Computed values

Compound	Case	Functional	Remark	Activation energy for molecular desorption from the Arrhenius equation at 250 °C [eV]	log10 of the desorption prefactor of the molecularly adsorbed species in s⁻¹ at 250 °C	log10[k_des,mol (s⁻¹)] at 150 °C	log10[k_des,mol (s⁻¹)] at 250 °C	log10[k_des,mol (s⁻¹)] at 350 °C
pristine W(110)	bis(cyclopentadienyl)dimethylhafnium adsorbed on a full inhibitor layer of aniline (bound by aniline → C6H6N* + ½ H2; 2.7 per nm²), 1.48 nm² cell	transition-state theory on r2SCAN+rVV10	not checked against measurements; its electronic state is in doubt; with estimated vibrations	0.74	17.8	9.0	10.7	11.8